Computed values

bare RuAl(110), C atom (in C8H12Pt; bonded to 3 H and Pt) of reacted Pt(MeCp)Me3 (split into C8H12Pt (on Al and Ru), CH3 (on Al and Ru) and H (on Ru)), coverage 1.00 per nm² / RPBE ΔSCF on r²SCAN+rVV10 geometries (remark: not checked against measurements; other products may be lower) / C 1s BE shift (adsorbate-free surface WF added, ref. C bonded to 3 H and Pt in MeCpPtMe3 gas) -1.28 eV
amorphous SiO2 with 4.1 OH per nm², reaction O-H* + HfCp2Me2 → O-Hf(C5H5)2Me* + CH4 (HfCp2Me2 = bis(cyclopentadienyl)dimethylhafnium), 1.45 nm² cell / rev-vdW-DF2//r²SCAN+rVV10 (remark: r2SCAN+rVV10 missed its lab check on barriers; a lower path may exist; one patch of a glass that a learned potential made; the slab has a lower form) / activation barrier relative to the adsorbed state 0.36 eV / ΔE‡ relative to the separated reactants -0.72 eV